Calculated properties

Compound & Method & Remark & Energy change on exchange with a surface atom [eV] \\
\hline
a single Zr adatom on Pt(100) & r2SCAN+rVV10 & - & -0.473 \\
lone Al adatom on an Ir-doped Al(111) surface (1/4 of top-layer sites substituted) & r2SCAN+rVV10 & a lower site may have been missed; the adatom is metastable, as it's lower once it enters or rearranges the surface; the added element's arrangement is assumed & -2.437 \\